Simulation summary

At the DFT-PBE level, lithium substituting for zinc (LiZn) (next to 3 S and 1 Se) in trigonal Zn₂SSe (space group P3m1) (x_Li = 25%) shows a lattice constant a of 3.883 Å, a lattice constant c of 6.718 Å, a mean distance from the doped site to its 4 nearest neighbours of 2.473 Å and a change in volume per atom of 0.666 %.
According to DFT-PBEsol, chalcopyrite CuInSe2 (space group I-42d) has a lattice constant a of 5.767 Å, a lattice constant c of 11.61 Å, a density of 5.786 g/cm³, a mean distance to the nearest neighbour of 2.452 Å and a shortest distance between two atoms of 2.396 Å. Measurements on it find a = 5.782, c = 11.564 Å (chalcopyrite) and a density of 5.77 g/cm³ (chalcopyrite).
According to DFT-PBE, cubic Ba₂ZrTiO₆ (space group Fm3̄m) has a lattice constant a of 8.242 Å.
According to DFT-PBE, tetragonal Sc₃AlN₄ (space group I4/mmm) has a lattice constant a of 4.455 Å and a lattice constant c of 8.775 Å.